crystal, symmetry, functional, remark, ΔH_mix relative to Mg2Pd3Si (R-3m) and Cd2Pd3Si (R-3m) [meV atom⁻¹]
rhombohedral MgCdPd3Si, R3m, BEEF-vdW, doubtful: the cell and its end members may not have kept one structure, -9.430
rhombohedral MgCd3Pd6Si2, R3m, PET-MAD-S 1.6 (machine-learned potential), doubtful: the cell and its end members may not have kept one structure, -5.690